Calculated properties

crystal & space group & system & functional & remark & result \\
\hline
wurtzite GaN & - & Zn incorporated on the Ga sublattice ($\mathrm{Zn_{Ga}}$), charge state -1 & DFT-r2SCAN & such values missed their lab check, which had only other elements & initial-state E$_B$(defective) − E$_B$(pristine) for Ga 2p, averaged over 11 atoms 3.2 Å from the defect center -0.48 eV \\
ZB GaAs & - & Li incorporated on the Ga sublattice ($\mathrm{Li_{Ga}}$), charge state -2 & DFT-r2SCAN & such values missed their lab check, which had only other elements; one k-point can split like atoms by about 0.3 eV & initial-state E$_B$(defective) − E$_B$(pristine) for Ga 2p, averaged over 11 atoms 4.0 Å from the defect center -0.56 eV \\
beta-Ga$_2$O$_3$ & No. 12 & H-F pair ($\mathrm{H_{i}}$–$\mathrm{F_{O}}$), charge state 0, at the O site coordinated by 3 Ga at 1.84–1.94 Å & DFT-r2SCAN & such values missed their lab check, which had only other elements & initial-state Ga 2p core-level binding energy shift relative to the pristine crystal for an atom 1.5 Å from the defect center -0.05 eV; initial-state Ga 2p core-level binding energy shift relative to the pristine crystal for an atom 2.2 Å from the defect center 0.44 eV; initial-state Ga 2p core-level binding energy shift relative to the pristine crystal for an atom 2.6 Å from the defect center -0.30 eV; initial-state Ga 2p core-level binding energy shift relative to the pristine crystal for an atom 3.0 Å from the defect center 0.23 eV; initial-state Ga 2p core-level binding energy shift relative to the pristine crystal for an atom 4.2 Å from the defect center -0.24 eV \\
InGaZnO$_4$ & No. 10 & Zn-Ga pair ($\mathrm{Zn_{Ga}}$–$\mathrm{Ga_{Zn}}$), 0 charge state, Ga and Zn arranged in ordered rows & DFT-r2SCAN & such values missed their lab check, which had only other elements & initial-state Ga 2p core-level binding energy shift relative to the pristine crystal for an atom 3.7 Å from the defect center 0.04 eV; initial-state Zn 2p core-level binding energy shift relative to the pristine crystal for an atom 4.3 Å from the defect center -0.10 eV \\